DFT results

Crystal & Symmetry & Case & Theory & Remark & Result \\
\hline
MgHfTiAg & No. 35 & - & DFT-PBEsol & - & V/N 18.9 Å3/atom \\
CaYSe2F & P4/nmm & (100) surface, 4.0 Å film & DFT-r2SCAN & - & surface energy 0.53 J m-2 \\
Hf6IrSb2 & P31m & - & DFT-PBEsol & - & DOS near EF (about ±0.4 eV) 0.624 states/eV per atom \\
Sc2Ni2Si & No. 71 & substitutional Ga on the Si site, doped with 25% gallium & DFT-r2SCAN & - & lattice parameter a 3.952 angstrom; unit-cell edge length b 5.001 angstrom; length of lattice vector c 7.783 angstrom; average distance from the dopant site to its 4 nearest neighbors 2.412 angstrom; change in average atomic volume 0.823 % \\
GeSi4C4Sn & No. 8 & substitutional Al on the Ge site, substitution level 1/5 & r2SCAN+SOC & - & DOS near EF (about ±0.4 eV) 0.086 states/eV per atom \\
Sc5Bi3S & P63/mcm & W substituting for Bi, 8.33% W & DFT-PBEsol & - & DOS near EF (about ±0.4 eV) 0.709 states/eV per atom \\
half-Heusler ZrNiBi & - & (110) surface, 8.8 Å thick layer & DFT-r2SCAN & - & calculated bandgap 0.00 eV \\
niobium & No. 229 & - & r2SCAN-L & - & DOS near EF (about ±0.4 eV) 1.475 states/eV per atom \\
HgZnS2 & P-4m2 & P substituting for S, 1 in 16 & DFT-HSE06 & - & calculated width of the largest electronic gap close to EF 1.318 eV; calculated energy gap between occupied and unoccupied states 0.000 eV \\
BeCu2SnTe4 & No. 82 & substitutional Ag on the Cu site (site 1 of 2), substitution level 1/8 & vdW-DF3-opt2 & - & calculated width of the largest electronic gap close to EF 0.234 eV; calculated energy gap between occupied and unoccupied states 0.000 eV \\
MnSnSb2O8 & Cmmm & neutral Sn-on-Sb antisite, 24-atom cell & HISS & not the ground state & total spin magnetic moment of the cell 9 Bohr magnetons; maximum spin magnetic moment on a single atom 4.397 Bohr magnetons \\
CaFe2Ni3 & No. 191 & - & DFT-r2SCAN & - & DOS near EF (about ±0.4 eV) 0.516 states/eV per atom; electron spin polarization in an energy window around EF -49.22 %; maximum spin magnetic moment on a single atom 3.023 Bohr magnetons \\
Y4HfZrAs5P & Cm & - & MACE-MPA-0 (machine-learned potential) & - & formation energy from the elements -1.41 eV/atom \\
Y3Au2Ge4 & C2/m & (001) surface, 16.0 Å film & DFT-r2SCAN & - & surface energy 0.99 J m-2 \\
Hf3Zr2Nb2N7 & R3m & - & SG4 & doubtful: it includes the strain energy of another functional's geometry & formation energy from the elements -1.69 eV/atom \\
ordered Ta0.25Nb1.75C & No. 8 & dopants close together & DFT-r2SCAN & - & lattice parameter a 9.942 angstrom; unit-cell edge length b 6.183 angstrom; length of lattice vector c 10.96 angstrom; shortest Ta–Ta distance 2.989 angstrom \\
Ti2Al & I4/mmm & Cd substituting for Al, 1 in 9 & DFT-PBEsol & - & DOS near EF (about ±0.4 eV) 0.924 states/eV per atom \\
Hf6Fe5Ni & No. 71 & (001) surface, 19.8 Å thick layer & DFT-PBEsol & - & nearest-neighbor distance averaged over all atoms 2.631 angstrom; distance between the top and bottom atomic planes of the slab 17.68 angstrom; shortest interatomic distance 2.499 angstrom \\
BaHf3N4 & P63/mmc & C substituting for N (3-fold site), 1 in 24 & mBEEF & - & DOS near EF (about ±0.4 eV) 0.252 states/eV per atom \\
Y3Ni2CuAl3 & No. 189 & (10-10) surface, 12.1 Å thick layer & DFT-r2SCAN & - & DOS near EF (about ±0.2 eV) 0.725 states/eV per atom \\
Rh2ZnGe & P4/mmm & Ir substituting for Rh, 1 in 16 & DFT-PBEsol & - & DOS near EF (about ±0.4 eV) 0.411 states/eV per atom \\
SnB2TiO6 & No. 148 & substitutional Ta on the Ti site, substitution level 1/4 & LAK & - & total spin magnetic moment of the cell 1 Bohr magnetons; maximum spin magnetic moment on a single atom 0.584 Bohr magnetons \\
Sn2GeSiO8 & No. 44 & - & WC & - & calculated direct band gap 1.649 eV \\
Zr5BN4 & No. 87 & - & OFR2 & - & DOS near EF (about ±0.4 eV) 0.283 states/eV per atom \\
Fe5Ir & No. 65 & (100) surface, 4.0 Å thick layer & PBEsol+SOC & - & E_vac − EF 4.90 eV \\
Co3Sn4 & No. 166 & (0001) surface, 8.8 Å thick layer & r2SCAN+rVV10 & - & surface energy 0.97 J m-2 \\
ordered W0.5Mo0.5Rh & No. 139 & neutral Mo on the W site, simulation box of 32 atoms & TM & - & DOS near EF (about ±0.4 eV) 0.605 states/eV per atom \\
InGa3AsSb3 & No. 6 & substitutional Te on the Sb site (site 2 of 3), substitution level 1/12 & DFT-r2SCAN & - & lattice parameter a 7.100 angstrom; unit-cell edge length b 4.345 angstrom; length of lattice vector c 7.529 angstrom; average distance from the dopant site to its 4 nearest neighbors 2.797 angstrom; change in average atomic volume 0.806 % \\
CoI3 & No. 148 & - & DFT (LDA) & doubtful: it includes the strain energy of another functional's geometry & formation energy from the elements -0.53 eV/atom \\
ScZrN & No. 156 & substitutional C on the N site, substitution level 1/9 & rVV10 & doubtful: it includes the strain energy of another functional's geometry & energy of substitution 2.14 eV \\
ScNb2B6 & No. 191 & - & DFT (LDA) & doubtful: it includes the strain energy of another functional's geometry & formation energy from the elements -0.93 eV/atom \\
Lu2TiO5 & No. 63 & - & SCAN+rVV10 & doubtful: it includes the strain energy of another functional's geometry & formation energy from the elements -3.73 eV/atom \\